Simulation summary

amorphous InGaZnO4, O atom (bonded to 3 In; 3.44 Å from the defect) at an O vacancy (charge 0; the missing O was bonded to 3 In and 1 Zn; nearest metals Zn at 1.6 Å, In at 1.6 Å, In at 2.3 Å, In at 2.5 Å and Ga at 3.6 Å); r2SCAN (remark: not checked against measurements; a learned potential made the glass; with the core hole its sign may differ); initial-state chemical shift of the O 1s binding energy from its mean in the defect-free film: -0.39 eV; initial-state chemical shift of the O 1s XPS binding energy from the same atom's defect-free value: 0.03 eV
amorphous In-Ga-Zn oxide (In:Ga:Zn = 1:1:2), O atom (bonded to 1 Ga and 3 Zn; 3.73 Å from the defect) at an O vacancy (charge +2; the missing O was bonded to 2 In and 2 Zn; nearest metals In at 2.0 Å, Zn at 2.4 Å, In at 2.5 Å, Zn at 3.2 Å and Zn at 3.3 Å); r2SCAN (remark: not checked against measurements; a learned potential made the glass; includes a lasting rearrangement of the glass; without the cell's charged background, about 0.2 eV higher per unit of positive charge; with the core hole its sign may differ); initial-state chemical shift of the O 1s binding energy from its mean in the defect-free film: 0.15 eV; initial-state chemical shift of the O 1s XPS binding energy from the same atom's defect-free value: 0.32 eV
amorphous In-Ga-Zn oxide (In:Ga:Zn = 4:2:3), O atom (bonded to 1 In and 2 Zn; 3.51 Å from the defect) at an O vacancy (charge 0; the missing O was bonded to 2 In and 2 Zn; nearest metals In at 2.1 Å, Zn at 2.1 Å, Zn at 2.6 Å, In at 3.2 Å and In at 3.5 Å); r2SCAN (remark: not checked against measurements; a learned potential made the glass; it may ionize in a larger cell; includes a lasting rearrangement of the glass; with the core hole its sign may differ); initial-state chemical shift of the O 1s binding energy from its mean in the defect-free film: -0.48 eV; initial-state chemical shift of the O 1s XPS binding energy from the same atom's defect-free value: -0.03 eV
non-crystalline In-Zn oxide of metal composition In:Zn = 1:3, O atom (bonded to 2 In and 2 Zn; 3.15 Å from the defect) at interstitial H (charge -1; as a hydroxyl; nearest metals Zn at 2.2 Å, In at 2.4 Å, Zn at 2.5 Å, In at 2.6 Å and Zn at 2.6 Å); r2SCAN (remark: not checked against measurements; a learned potential made the glass; it may ionize in a larger cell; metals trap two of the electrons, and in HSE06 such forms are almost never as stable as charge +1; includes a lasting rearrangement of the glass; without the cell's charged background, about 0.2 eV higher per unit of positive charge; with the core hole its sign may differ); initial-state chemical shift of the O 1s binding energy from its mean in the defect-free film: 0.31 eV; initial-state chemical shift of the O 1s XPS binding energy from the same atom's defect-free value: 0.28 eV
amorphous In-Ga-Zn oxide (In:Ga:Zn = 3:1:1), O atom (bonded to 3 In and 1 Zn; 3.75 Å from the defect) at an O vacancy (charge 0; the missing O was bonded to 3 In and 1 Ga; nearest metals In at 2.1 Å, In at 2.1 Å, Ga at 2.2 Å, In at 2.4 Å and In at 2.6 Å); r2SCAN (remark: not checked against measurements; a learned potential made the glass; it may ionize in a larger cell; with the core hole its sign may differ); initial-state chemical shift of the O 1s binding energy from its mean in the defect-free film: 0.19 eV; initial-state chemical shift of the O 1s XPS binding energy from the same atom's defect-free value: 0.22 eV
amorphous In-Ga-Zn-O (In:Ga:Zn = 1:1:4), O atom (neighbours Ga at 1.87 Å (which has 3 O), Zn at 1.98 Å (4 O), In at 2.28 Å (5 O), In at 2.57 Å (6 O); 2.77 Å from the defect) at an O vacancy holding two H (charge 0; as two H on metals; the missing O was bonded to 2 Ga and 1 Zn; nearest metals Zn at 1.9 Å, Ga at 1.9 Å, Ga at 2.1 Å, Ga at 3.0 Å and Ga at 3.1 Å); r2SCAN (remark: not checked against measurements; a learned potential made the glass; includes a lasting rearrangement of the glass; with the core hole its sign may differ); initial-state chemical shift of the O 1s binding energy from its mean in the defect-free film: -0.03 eV; initial-state chemical shift of the O 1s XPS binding energy from the same atom's defect-free value: 0.40 eV
amorphous In-Ga-Zn-O (In:Ga:Zn = 2:1:1), O atom (bonded to 3 In and 1 Ga; 3.96 Å from the defect) at interstitial H (charge -1; as H on metal; nearest metals Ga at 1.6 Å, In at 2.1 Å, Ga at 2.9 Å, Ga at 3.3 Å and Ga at 3.7 Å); r2SCAN (remark: not checked against measurements; a learned potential made the glass; usually not the lowest form at this charge; includes a lasting rearrangement of the glass; without the cell's charged background, about 0.2 eV higher per unit of positive charge; with the core hole its sign may differ); initial-state chemical shift of the O 1s binding energy from its mean in the defect-free film: -0.16 eV; initial-state chemical shift of the O 1s XPS binding energy from the same atom's defect-free value: -0.01 eV
non-crystalline In-Zn oxide of metal composition In:Zn = 2:1, O atom (bonded to 3 In; 2.75 Å from the defect) at interstitial H (charge +1; as a hydroxyl; nearest metals Zn at 2.3 Å, In at 2.6 Å, In at 2.7 Å, In at 2.8 Å and In at 2.8 Å); r2SCAN (remark: not checked against measurements; a learned potential made the glass; without the cell's charged background, about 0.2 eV higher per unit of positive charge; with the core hole its sign may differ); initial-state chemical shift of the O 1s binding energy from its mean in the defect-free film: -0.06 eV; initial-state chemical shift of the O 1s XPS binding energy from the same atom's defect-free value: 0.15 eV
In2O3 (amorphous), O atom (bonded to 4 In; 3.76 Å from the defect) at interstitial H (charge -1; as a hydroxyl; nearest metals In at 2.2 Å, In at 2.4 Å, In at 2.5 Å, In at 3.0 Å and In at 3.4 Å); r2SCAN (remark: not checked against measurements; a learned potential made the glass; it may ionize in a larger cell; metals trap two of the electrons, and in HSE06 such forms are almost never as stable as charge +1; without the cell's charged background, about 0.2 eV higher per unit of positive charge; with the core hole its sign may differ); initial-state chemical shift of the O 1s binding energy from its mean in the defect-free film: 0.24 eV; initial-state chemical shift of the O 1s XPS binding energy from the same atom's defect-free value: 0.19 eV
amorphous In-Ga-Zn-O (In:Ga:Zn = 5:1:6), O atom (bonded to 2 In and 1 Ga; 2.29 Å from the defect) at interstitial H (charge -1; as a hydroxyl; nearest metals In at 2.6 Å, In at 2.7 Å, In at 2.7 Å, Zn at 2.8 Å and Ga at 2.9 Å); r2SCAN (remark: not checked against measurements; a learned potential made the glass; metals trap two of the electrons, and in HSE06 such forms are almost never as stable as charge +1; includes a lasting rearrangement of the glass; without the cell's charged background, about 0.2 eV higher per unit of positive charge; with the core hole its sign may differ); initial-state chemical shift of the O 1s binding energy from its mean in the defect-free film: -0.18 eV; initial-state chemical shift of the O 1s XPS binding energy from the same atom's defect-free value: -0.01 eV
amorphous In-Ga-Zn oxide (In:Ga:Zn = 3:1:2), O atom (neighbours Ga at 1.82 Å (which has 4 O), In at 2.11 Å (5 O), Zn at 2.18 Å (4 O), In at 2.22 Å (6 O); 1.58 Å from the defect) at an O vacancy (charge +2; the missing O was bonded to 1 In, 2 Ga and 1 Zn; nearest metals Zn at 2.0 Å, In at 2.1 Å, Ga at 2.2 Å, Ga at 2.3 Å and In at 3.7 Å); r2SCAN (remark: not checked against measurements; a learned potential made the glass; includes a lasting rearrangement of the glass; without the cell's charged background, about 0.2 eV higher per unit of positive charge; with the core hole its sign may differ); initial-state chemical shift of the O 1s binding energy from its mean in the defect-free film: 0.65 eV; initial-state chemical shift of the O 1s XPS binding energy from the same atom's defect-free value: 0.93 eV
non-crystalline In-Ga oxide of metal composition In:Ga = 2:1, O atom (bonded to 1 In and 2 Ga; 3.33 Å from the defect) at interstitial H (charge -1; as a hydroxyl; nearest metals In at 2.4 Å, In at 2.6 Å, In at 2.7 Å, In at 2.8 Å and Ga at 3.1 Å); r2SCAN (remark: not checked against measurements; a learned potential made the glass; metals trap two of the electrons, and in HSE06 such forms are almost never as stable as charge +1; without the cell's charged background, about 0.2 eV higher per unit of positive charge; with the core hole its sign may differ); initial-state chemical shift of the O 1s binding energy from its mean in the defect-free film: -0.60 eV; initial-state chemical shift of the O 1s XPS binding energy from the same atom's defect-free value: 0.14 eV